Computed values

At the DFT (r2SCAN) level, IrPS (Pmn21) shows a bulk modulus K of 195 GPa.
At the r2SCAN+U level, CrRu(BO3)2 (R-3, #148) shows a bulk modulus K of 219 GPa.